Within DFT (r2SCAN), TaHfLuN4 (Pnma) is found to have a computed min. direct gap of 0.98 eV.
Within hybrid DFT (HSE06), V15IrTiMg31O72 (P3) is found to have a computed electronic band gap of 2.2 eV.
Within r2SCAN+rVV10, RaLa24As23 (C2) is found to have a net magnetization of 0.0 μ_B/atom.
phenacite-type Zn2GeO4 was studied in r2SCAN+rVV10, where its computed electronic band gap equals 2.7 eV. When Zn2GeO4 (R-3) is measured, the band gap is 4.68 eV.
AgAlO2 (Pna21) was studied in hybrid DFT (HSE06), where its computed min. direct gap equals 2.60 eV, its crystallographic density D_x equals 5.39 g/cm3 and its E_hull (compound itself excluded from the hull) equals 43 meV atom⁻¹.
Within DFT (r2SCAN), Sr2Bi2O2Se3 (C2/m) is found to have a bulk modulus K of 43 GPa.
CdNi3Mg8Sb3Te6 (0001) (P3m1) was studied in RPBE, where its H adsorption energy (RPBE) equals -0.29 eV.
Rh3Y (0001) (R-3m) was studied in DFT (r2SCAN), where its γ_surf equals 1.9 J/m².
Within hybrid DFT (HSE06), Cs2Li2SeS (P-6m2) is found to have a volume per atom of 29 Å³/atom.
Within DFT (LDA), Zr3Te2 (I4/mmm) is found to have a computed electronic band gap of 0.0 eV.
Al4PdF15 (C2/c) was studied in DFT (r2SCAN), where its shear modulus G equals 58 GPa and its Young modulus equals 126 GPa.
Within r2SCAN+rVV10, In3CuSe5 (P21) is found to have a heat of formation of -0.6 eV/atom.